{"compound": "near-interfacial V_O in an amorphous HfO2/InGa3Zn2O8 bilayer, both layers amorphous", "system": "6.3 Å deep in the a-InGa3Zn2O8 layer measured from interface 1, bonded to 2 Ga and 1 In", "method": "TASK", "remark": "one site in one model; a nearby site is lower; a lower state of another sort isn't counted; a lower structure may be missing; the same calculation in HSE06 missed its lab check", "disproportionation energy U_eff for 2 D^q → D^(q+1) + D^(q−1), q = +1 [eV]": -1.23}
{"compound": "Rh (fcc) sigma-3 (111)[1-10] symmetric tilt grain boundary containing Al", "system": "1 solute atom per 0.75 nm²", "method": "GGA-PBEsol", "remark": "only its sign in r2SCAN was checked against measurements", "Rice-Wang embrittlement energy per solute atom, signed negative for embrittlers and positive for cohesion enhancers, solute at its lowest-energy site on either fracture surface [eV]": -0.18}
{"compound": "GaN(0001)-2×2, N adatom structure, H-covered", "system": "reaction B(C2H5)3(g) + H* → B(C2H5)2* + C2H6(g) (exchange with a surface group; the molecule's C atom bonds to the surface group's H atom, and the rest of the molecule stays on the surface) at a surface N adatom, periodic surface cell, 1.05 nm²", "method": "transition-state theory on HSE06-D3(BJ)//r2SCAN+rVV10", "remark": "not checked against measurements; a higher saddle may lie on the way", "log10[k(700 °C)/s⁻¹], starting from an intermediate": 5.0, "log10[k(900 °C)/s⁻¹], starting from an intermediate": 6.3, "log10[k(1100 °C)/s⁻¹], starting from an intermediate": 7.3}
{"compound": "WC", "space_group": "P-6m2", "system": "free-standing 2.98 nm thick (0001) film, 21 atomic layers, both faces W-terminated", "method": "RPBE on rescaled r2SCAN geometries", "remark": "this method missed its lab check on elements' work functions", "work function [eV]": 4.86}
{"compound": "m-ZrO2", "system": "Ge(Zr)-F(i) associate, global-minimum configuration found for each charge state", "method": "HSE", "remark": "not checked against measurements", "variation in defect formation energy with Fermi level at the top of the valence band, charge state -3, isotropic volume change of -1.5% [meV]": 277, "variation in defect formation energy with Fermi level at the top of the valence band, charge state -3, isotropic volume change of +1.5% [meV]": -213, "ΔE_form (-2% biaxial strain, (001) plane, q = -3, EF at VBM) [meV]": 474, "ΔE_form (+2% biaxial strain, (001) plane, q = -3, EF at VBM) [meV]": -405, "ΔEf (q = -3, EF = E_VBM) at -1% strain under uniaxial stress along [100] [meV]": 141}
{"compound": "polar orthorhombic (Pca21) ZrO2 with Ga on 6.25% of the cation sites and Ta on 6.25% of the cation sites", "system": "stress-free, one quasi-random Zr28Ga2Ta2O64 cell", "method": "r2SCAN+rVV10", "V per cation [Å3]": 33.57, "mean displacement of the anions along the polar axis from the cubic fluorite positions [angstrom]": 0.258}
{"compound": "gaseous TiEtCl2", "system": "name: dichloro(ethyl)titanium", "method": "ωB97M-V without VV10//ωB97X-D3(BJ)", "dipole moment [D]": 3.23}
{"compound": "cristobalite-like GeSe2", "space_group": "I-42d", "system": "P on Se's site", "method": "r2SCAN+rVV10 with HSE06 band edges", "remark": "this method missed its lab check on levels", "zero-phonon energy for electron capture at a centre of charge 0 [eV]": 1.26, "reorganization energy for electron capture by the q = 0 defect [eV]": 0.30, "avg. phonon energy (e⁻ capture at q = 0) [meV]": 28, "lower bound to the Huang-Rhys S factor for electron capture at a centre in charge state 0": 10.5, "classical electron capture barrier for charge state 0 [eV]": 0.78, "PL FWHM (300 K, electron capture, initial charge 0) [eV]": 0.31}
{"compound": "a free-standing (010) film of 6 cation layers cut from monoclinic (P21/c) HfO2", "system": "with 3 H2O taken up on each face per 26 Å² cell", "method": "r2SCAN+rVV10", "remark": "the same calculation in HSE06 missed its lab check; some molecules are loosely bound and turn easily; sensitive to the arrangement of H; the k-mesh can miss a band edge", "bulk-referenced ionization potential (average of the two surfaces) [eV]": 5.71}
{"compound": "low-density a-InGaZnO4 model with ρ = 5.24 g·cm⁻³", "system": "O atom (bonded to 1 In, 1 Ga and 2 Zn; 2.69 Å from the defect) at an O vacancy holding one H (charge -1; as H on metal; the missing O was bonded to 2 In and 1 Ga; nearest metals In at 1.6 Å, In at 2.0 Å, In at 2.9 Å, In at 3.5 Å and Ga at 3.5 Å)", "method": "r²SCAN", "remark": "not checked against measurements; a learned potential made the glass; metals trap two of the electrons, and in HSE06 such forms are almost never as stable as charge +1; without the cell's charged background, about 0.2 eV higher per unit of positive charge; with the core hole its sign may differ", "initial-state O 1s core-level binding energy shift relative to the O average in the defect-free film [eV]": 0.19, "defect-induced initial-state shift in the O 1s binding energy of the same atom [eV]": 0.19}
{"compound": "Nb", "space_group": "Im-3m", "system": "shear displacement of 1/2[1-11] across the (110) slip plane, 3% out-of-plane compression, with work against the resulting constant stress counted in the energy", "method": "RPBE on r2SCAN geometries", "remark": "not checked against measurements", "unstable stacking fault energy γ_usf with relaxation only normal to the slip plane [mJ/m²]": 737}
{"compound": "silicon (111), monolayer hydrogen-terminated (one H per top Si atom), after 7.8 H per nm² are replaced by bromine", "system": "removal of one surface atom as SiBr2(g), 1.15 nm^2 surface supercell", "method": "r2SCAN+rVV10", "remark": "not checked against measurements; an upper bound", "removal energy of the most easily removed site found, with surface species providing any ligands [eV]": 5.88}
{"compound": "Langmuir–Hinshelwood step MoF* + H* → Mo* + HF* on Si-terminated Mo5Si3(110)", "method": "optB88-vdW//rev-vdW-DF2", "remark": "this method puts whole depositions too far uphill", "energy change of the surface reaction, each species adsorbed on its own [eV]": 2.36}
{"compound": "amorphous In-Zn oxide (In:Zn = 2:1)", "system": "O atom (bonded to 1 In and 2 Zn at 1.94 to 2.05 Å), defect-free, quenched sample 2", "method": "HSE06 on r2SCAN geometries", "remark": "such values missed their lab check; a learned potential made the glass", "¹⁷O NMR quadrupolar coupling parameter C_Q [MHz]": -5.22}
{"compound": "2H-WS2", "space_group": "P63/mmc", "system": "Ti on W's site", "method": "r2SCAN+rVV10 with HSE06 band edges", "remark": "this method missed its lab check on levels", "no-phonon line energy for hole trapping by the defect in charge state -2 [eV]": 0.85, "Franck–Condon shift for hole capture at charge -2 [eV]": 0.01, "emission bandwidth at 300 K for hole capture by a center of charge -2 [eV]": 0.06}
{"compound": "polar o-ZrO2 with 12.5% of the cations replaced by Sn", "system": "zero external stress, single Zr28Sn4O64 SQS cell, concerted ferroelectric switching by O migration across the cation layers via Pbcm", "method": "r2SCAN+rVV10", "remark": "this method missed its lab check; real films switch at far lower fields", "forward-switching intrinsic Ec, from the steepest gradient of the energy–polarization path [MV/cm]": 12.9, "intrinsic coercive field from the maximum slope of the switching path, backward [MV/cm]": 13.0}